1. monoclinic Bi1 Cl1 Se4 Th3 (Pm): HSEsol calculated band gap 0.6 eV
2. rhombohedral La1 Na1 Se2 (R$\bar{3}$m): HSEsol calculated band gap 2.8 eV
3. tetragonal Ba2 Cl2 O2 Pd1 (I4/mmm): r2SCAN calculated band gap 0.0 eV
4. orthorhombic Mg1 O4 Os1 (Cmmm): HSE06 calculated band gap 1.7 eV